First-principles data

According to SCAN, O4 Pb1 Rh1 Sr1 in I4mm (remark: doubtful: it includes the strain energy of another functional's geometry) has a formation enthalpy of -1.7 eV atom⁻¹.